Computed values

- B2NAs in P-4m2, under biaxial strain of -1% in the (110) plane: MACE-MPA-0+D3(BJ) (machine-learned potential) (remark: doubtful: it relaxed to a cell whose proportions differ from the given one's by over 8%) energy difference ΔE with respect to the unstrained lattice 2.282 meV/atom, direction-averaged in-plane stress σip (positive for tension) -3.828 GPa
- Na2CdSnTe4 in I-42m: r²SCAN calculated min. direct gap 0.712 eV
- HfWO5 in Pmm2: WC average volume per atom 14 Å³ per atom
- ZrSnS3Se in P3m1: PW91 (remark: doubtful) density of states N(E) averaged over approximately EF ± 0.2 eV 0.168 states/eV per atom
- Al4P2AsSb in Cm: PBE average volume per atom 24 Å³ per atom
- Sc2SeTe2, isolated sheet, uniaxial strain of -1.2% in the sheet plane, transverse to the shortest primitive vector: GLLB-SC directionally averaged hole effective mass (harmonic mean) 0.225 m_e
- Pb3ZrTi2O9 in P4mm, +0.8% [001] uniaxial strain: PBE effective mass of electrons 1.00 m_e
- MoNbTe4 in P-6m2: LDA (remark: doubtful: it includes the strain energy of another functional's geometry) E_form -0.4 eV per atom